Formula, Space group, System, Functional, Remark, Result
monoclinic SrWGaO5, C2/c, "(010) face, 9.1 Å thick film", r2SCAN, -, mean distance to the nearest neighbour 1.928 Å; distance between the film's outermost nuclei 8.363 Å; shortest distance between two atoms 1.768 Å
tetragonal In3Sn, I4/mmm, -, r2SCAN, doubtful, density of states within about 0.4 eV of the Fermi level 0.384 states/eV per atom